When a neutral vacant Ti site (site 3 of 5) in NiPt₄Ti₅Ge₅ in No. 8 (45-atom cell) is calculated with DFT-r2SCAN, the mean outward shift of the defect site's first shell of neighbours is -0.041 Å and the largest shift of a host atom is 0.053 Å. We ran DFT-r2SCAN on a neutral P antisite on the Pd site in Pd₄LaP₂ in No. 136 (28-atom cell) and found that its mean outward shift of the defect site's first shell of neighbours is 0.002 Å and its largest shift of a host atom is 0.539 Å. We ran DFT-r2SCAN on a neutral Ge antisite on the Ir site in Ir₄Ca₃Ge₄ in No. 217 (33-atom cell) and found that its mean outward shift of the defect site's first shell of neighbours is 0.183 Å and its largest shift of a host atom is 0.353 Å. When a neutral vacant Zn site in ZnBeSe₂ in No. 115 (32-atom cell) is calculated with DFT-r2SCAN, the mean outward shift of the defect site's first shell of neighbours is -0.085 Å and the largest shift of a host atom is 0.152 Å.